Simulation summary

r2SCAN+rVV10 run on Ge4Te3Se (P2/c), neutral missing Se atom (V_Se), μ_Se at the Se-rich limit finished: defect formation energy = 2.15 eV
r2SCAN+rVV10 run on LiSr2Cu2O2Se2 (I4/mmm), neutral missing Se atom (V_Se), μ_Se at the Se-rich limit finished: defect formation energy = 2.09 eV
DFT-r2SCAN run on V3N2 (R-3c), neutral N vacancy, N-rich finished: defect formation energy = 2.56 eV
DFT-r2SCAN run on CaPd3Ge2 (C2/m), neutral missing Ca atom (V_Ca), μ_Ca at the Ca-rich limit finished: defect formation energy = 3.48 eV
DFT-r2SCAN run on chalcopyrite CuAlTe2, neutral missing Cu atom (V_Cu), μ_Cu at the Cu-rich limit finished: defect formation energy = 0.24 eV
DFT-r2SCAN run on ZrPtSn (F-43m), neutral missing Zr atom (V_Zr), μ_Zr at the Zr-rich limit finished: defect formation energy = 5.48 eV
r2SCAN+rVV10 run on wurtzite-stannite Cu2MnSiSe4, neutral missing Se atom (V_Se), μ_Se at the Se-rich limit finished: defect formation energy = 2.80 eV
DFT-r2SCAN run on Cu2Au2Zn7 (C2/m), neutral missing Zn atom (V_Zn), μ_Zn at the Zn-rich limit finished: defect formation energy = 0.61 eV